DFT results

[r²SCAN] Al₂Y₂Ca in #127: Re(ε) at 633 nm = -7.0, imaginary dielectric function ε2(633 nm) = 13
[r²SCAN] TiAuGaAl in Pmmm: Re(ε) at 633 nm = 2.3, imaginary dielectric function ε2(633 nm) = 18
[r²SCAN] In₂Au₈Mg in #12: Re(ε) at 633 nm = -20, imaginary dielectric function ε2(633 nm) = 15
[r²SCAN] Zn₄WTa in #216: Re(ε) at 633 nm = 5.2, imaginary dielectric function ε2(633 nm) = 20
[r²SCAN] Sn₃Pt₂PdYLa₂ in #38: Re(ε) at 633 nm = -2.0, imaginary dielectric function ε2(633 nm) = 21
[r²SCAN] Ni₄La₃ in #63: Re(ε) at 633 nm = 0.98, imaginary dielectric function ε2(633 nm) = 25
[r²SCAN] Ga₃PtSr₂ in #69: Re(ε) at 633 nm = -11, imaginary dielectric function ε2(633 nm) = 8.5
[r²SCAN] LaAuGa2 in Cmcm: Re(ε) at 633 nm = -0.37, imaginary dielectric function ε2(633 nm) = 18
[r²SCAN] Nb2V3Mo in R-3m: Re(ε) at 633 nm = 3.1, imaginary dielectric function ε2(633 nm) = 38
[r²SCAN+rVV10] ordered In₂Se₂.₅S₀.₅ in #12: Re(ε) at 633 nm = 11, imaginary dielectric function ε2(633 nm) = 2.8
[r²SCAN] MnMoTa₂ in #51: Re(ε) at 633 nm = 7.9, imaginary dielectric function ε2(633 nm) = 29
[r²SCAN] Al₃Ag₅ in #25: Re(ε) at 633 nm = -22, imaginary dielectric function ε2(633 nm) = 16
[r²SCAN+rVV10] ordered Sn₀.₅Ge₀.₅Sb in #166: Re(ε) at 633 nm = -38, imaginary dielectric function ε2(633 nm) = 19
[r²SCAN] Zn₁₁NiCa in #12: Re(ε) at 633 nm = -7.8, imaginary dielectric function ε2(633 nm) = 23
[r²SCAN] Sn₃InY₄ in #25: Re(ε) at 633 nm = 8.5, imaginary dielectric function ε2(633 nm) = 15
[r²SCAN] GaPdMg₂Ba in #123: Re(ε) at 633 nm = 11, imaginary dielectric function ε2(633 nm) = 18
[r²SCAN] MoZn in I4/mmm: Re(ε) at 633 nm = 5.6, imaginary dielectric function ε2(633 nm) = 24
[r²SCAN] Ag₃PdCa₄ in #25: Re(ε) at 633 nm = -10, imaginary dielectric function ε2(633 nm) = 11
[r²SCAN] Ni₂As in #129: Re(ε) at 633 nm = -3.7, imaginary dielectric function ε2(633 nm) = 16
[r²SCAN] Zn₁₀Pd₂Sc in #69: Re(ε) at 633 nm = -8.3, imaginary dielectric function ε2(633 nm) = 14
[r²SCAN] ordered CuIn₀.₅Al₁.₅ in #115: Re(ε) at 633 nm = 3.3, imaginary dielectric function ε2(633 nm) = 9.2
[r²SCAN] Ba3PdAu3 in Imm2: Re(ε) at 633 nm = 1.6, imaginary dielectric function ε2(633 nm) = 11
[r²SCAN] Zn₄CuPdLa₂ in #38: Re(ε) at 633 nm = -2.4, imaginary dielectric function ε2(633 nm) = 26
[r²SCAN] Al₂Au₂Sr in #129: Re(ε) at 633 nm = -11, imaginary dielectric function ε2(633 nm) = 15